Simulation summary

We ran DFT-r2SCAN on F in an interstitial position in 4H-SiC (4H phase, in the -1 charge state) and found that its minimum principal value of the onsite force-constant tensor Φ$_{ii}$ of the fluorine atom is 14.9 eV/Å², its intermediate principal value of the onsite force-constant tensor Φ$_{ii}$ of the fluorine atom is 16.8 eV/Å² and its largest eigenvalue of the on-site force-constant matrix of F is 16.8 eV/Å².

When F substituting for P in zinc-blende BP in F$\bar{4}$3m (charge state 0, optimized geometry with off-center F) is calculated with DFT-PBEsol (remark: from a small supercell, whose images affect the defect strongly), the minimum principal value of the onsite force-constant tensor Φ$_{ii}$ of the fluorine atom is 2.9 eV/Å², the intermediate principal value of the onsite force-constant tensor Φ$_{ii}$ of the fluorine atom is 2.9 eV/Å² and the largest eigenvalue of the on-site force-constant matrix of F is 16.8 eV/Å².

We ran DFT-HSE06 on F substituting for O in monoclinic ZrO$_{2}$ in P2$_{1}$/c (+1 charged defect at the triply coordinated oxygen position) and found that its minimum principal value of the onsite force-constant tensor Φ$_{ii}$ of the fluorine atom is 2.9 eV/Å², its intermediate principal value of the onsite force-constant tensor Φ$_{ii}$ of the fluorine atom is 8.0 eV/Å² and its largest eigenvalue of the on-site force-constant matrix of F is 15.1 eV/Å².

We ran DFT-r2SCAN on F substituting for P in InP (relaxed off-site F configuration, +2 charge state) (remark: rough, as a distortion around the defect is nearly unstable) and found that its minimum principal value of the onsite force-constant tensor Φ$_{ii}$ of the fluorine atom is 1.2 eV/Å², its intermediate principal value of the onsite force-constant tensor Φ$_{ii}$ of the fluorine atom is 2.4 eV/Å² and its largest eigenvalue of the on-site force-constant matrix of F is 5.6 eV/Å².

We ran DFT-r2SCAN on F in an interstitial position in cubic BN (defect charge of +1) and found that its minimum principal value of the onsite force-constant tensor Φ$_{ii}$ of the fluorine atom is 5.2 eV/Å², its intermediate principal value of the onsite force-constant tensor Φ$_{ii}$ of the fluorine atom is 20.6 eV/Å² and its largest eigenvalue of the on-site force-constant matrix of F is 76.8 eV/Å².

We ran DFT-r2SCAN on F in an interstitial position in rhombohedral ZnInGaO$_{4}$ in R3m (ordered model, q = -1) and found that its minimum principal value of the onsite force-constant tensor Φ$_{ii}$ of the fluorine atom is 4.6 eV/Å², its intermediate principal value of the onsite force-constant tensor Φ$_{ii}$ of the fluorine atom is 21.5 eV/Å² and its largest eigenvalue of the on-site force-constant matrix of F is 21.5 eV/Å².

When F substituting for As in GaAs (relaxed off-site F configuration, +2 charge state) is calculated with DFT-HSE06, the minimum principal value of the onsite force-constant tensor Φ$_{ii}$ of the fluorine atom is 1.9 eV/Å², the intermediate principal value of the onsite force-constant tensor Φ$_{ii}$ of the fluorine atom is 3.1 eV/Å² and the largest eigenvalue of the on-site force-constant matrix of F is 4.3 eV/Å².

When F substituting for O in alpha-Al$_{2}$O$_{3}$ (relaxed off-site F, interstitial–vacancy-like configuration, defect charge -1) is calculated with DFT-r2SCAN, the minimum principal value of the onsite force-constant tensor Φ$_{ii}$ of the fluorine atom is 8.2 eV/Å², the intermediate principal value of the onsite force-constant tensor Φ$_{ii}$ of the fluorine atom is 11.1 eV/Å² and the largest eigenvalue of the on-site force-constant matrix of F is 21.6 eV/Å².

When F substituting for N in GaN (neutral, F relaxed off-center, resembling a vacancy-interstitial pair) is calculated with DFT-r2SCAN (remark: rough, as an atom is too loosely held to be harmonic), the minimum principal value of the onsite force-constant tensor Φ$_{ii}$ of the fluorine atom is 2.9 eV/Å², the intermediate principal value of the onsite force-constant tensor Φ$_{ii}$ of the fluorine atom is 7.0 eV/Å² and the largest eigenvalue of the on-site force-constant matrix of F is 13.2 eV/Å².

We ran DFT-PBEsol on F substituting for O in ZnO (defect charge of +1) and found that its minimum principal value of the onsite force-constant tensor Φ$_{ii}$ of the fluorine atom is 3.9 eV/Å², its intermediate principal value of the onsite force-constant tensor Φ$_{ii}$ of the fluorine atom is 4.2 eV/Å² and its largest eigenvalue of the on-site force-constant matrix of F is 4.2 eV/Å².

When F in an interstitial position in Ge (defect charge of -1) is calculated with DFT-PBEsol (remark: the host's gap nearly or wholly closes in this functional), the F self-force constant (same in all directions) is 2.5 eV/Å².

We ran DFT-HSE06 on F substituting for P in GaP (neutral, F relaxed off-center, resembling a vacancy-interstitial pair) and found that its minimum principal value of the onsite force-constant tensor Φ$_{ii}$ of the fluorine atom is 1.6 eV/Å², its intermediate principal value of the onsite force-constant tensor Φ$_{ii}$ of the fluorine atom is 3.0 eV/Å² and its largest eigenvalue of the on-site force-constant matrix of F is 7.8 eV/Å².

When F substituting for As in InAs (relaxed off-site F configuration, +2 charge state) is calculated with DFT-HSE06, the minimum principal value of the onsite force-constant tensor Φ$_{ii}$ of the fluorine atom is 1.3 eV/Å², the intermediate principal value of the onsite force-constant tensor Φ$_{ii}$ of the fluorine atom is 2.4 eV/Å² and the largest eigenvalue of the on-site force-constant matrix of F is 5.6 eV/Å².

We ran DFT-r2SCAN on F in an interstitial position in wurtzite BeO (defect charge of -1) and found that its minimum principal value of the onsite force-constant tensor Φ$_{ii}$ of the fluorine atom is 21.0 eV/Å², its intermediate principal value of the onsite force-constant tensor Φ$_{ii}$ of the fluorine atom is 28.0 eV/Å² and its largest eigenvalue of the on-site force-constant matrix of F is 28.0 eV/Å².